When a Ga atom (bonded to 4 O; 3.83 Å from the defect) at an O vacancy holding two H (charge 0; as two H on metals; the missing O was bonded to 2 In and 1 Ga; nearest metals Ga at 1.8 Å, In at 2.3 Å, Zn at 2.8 Å, In at 2.9 Å and Zn at 3.5 Å) in amorphous InGaZnO4 (cooled at 270 K/ps) is calculated with LAK on r²SCAN geometries (remark: such values missed their lab check; a learned potential made the glass; includes a lasting rearrangement of the glass), the quadrupole coupling C_Q of ⁷¹Ga is -18.0 MHz.